* low-density amorphous structure of InGaZnO₄ at 4.75 grams per cubic centimetre, Zn atom (bonded to 4 O; to 3 O without the defect; 2.43 Å from the defect) at interstitial H (charge +1; as a hydroxyl; nearest metals Zn at 2.4 Å, In at 2.5 Å, Zn at 2.6 Å, Ga at 3.3 Å and Ga at 3.7 Å): HSE06 on r2SCAN geometries (remark: such values missed their lab check; a learned potential made the glass; the sign means little, as η is near 1) ⁶⁷Zn quadrupole coupling C_Q (eQV_zz/h) -25.4 MHz
* amorphous InZnO_x (In/Zn = 1/1), Zn atom (bonded to 4 O at 1.89 to 2.08 Å) (the higher in coupling of 2 such), defect-free, quenched sample 2: r2SCAN (remark: such values missed their lab check; a learned potential made the glass) ⁶⁷Zn quadrupole coupling C_Q (eQV_zz/h) 33.7 MHz, η_Q 0.61